Calculated properties

[DFT (LDA)] Na2ScCrSe4 in P2/m, spins 120° spiral: largest atomic spin magnetic moment = 2.762 μB, energy relative to the ferromagnetically initialized state = 7.962 meV per Cr atom
[CAM-B3LYP] rhombohedral InMoMg2O6 in R3, +1% biaxial strain in the (0001) plane: largest atomic spin magnetic moment = 0.885 μB